[r2SCAN] Ti3Rh4Au (R-3m): DOS(EF) = 0.61 per eV per atom
[r2SCAN] Ir₂PrB₂ (#70): DOS(EF) = 0.40 per eV per atom
[r2SCAN+rVV10] AgLa₅Te₄ (#71): DOS(EF) = 0.64 per eV per atom
[r2SCAN] Pd₂BaAs₂ (#129): DOS(EF) = 0.56 per eV per atom
[r2SCAN] Ru₃Cr (#44): DOS(EF) = 0.80 per eV per atom
[r2SCAN] TaGe₂ (#139): DOS(EF) = 0.25 per eV per atom
[r2SCAN] Au₂Tb₅Sb (#140): DOS(EF) = 0.78 per eV per atom
[r2SCAN] Ga₄Pd₁₃Y₆ (#229): DOS(EF) = 0.41 per eV per atom